Computed values

compound; symmetry; system; method; calculated E_gap [eV]; measured
MgTe; P42/mnm; at 1.5 GPa; GW (G0W0@r2SCAN); 4.20; MgTe (phase not stated) at ambient pressure: band gap = 3.49 eV
MgCdZn₂S₄; Cm; -; TM; 2.06; -
ZrSiO₄; P4/nbm; -; PBEsol+U; 3.30; ZrSiO4 (body-centred tetragonal, I41/amd): band gap = 6.5 eV (approximate experimental value)
ScZnSn; Cmcm; -; vdW-DF-C09; 0.00; -
Al₃As₂Sb; P3m1; under biaxial strain of +2% in the (0001) plane, other dimensions fixed; PBEsol; 0.51; -
BaSrZn₄; P6/mmm; constrained to the BaSrAu₄ lattice; HSE06; 0.00; -
Ga₃AlPAs₃; Pmm2; -; r2SCAN; 1.47; -
antimonselite (Sb₂Se₃); -; -; r2SCAN+D3(BJ); 1.12; band gap = 1.2 eV (orthorhombic, 0 K, approximate)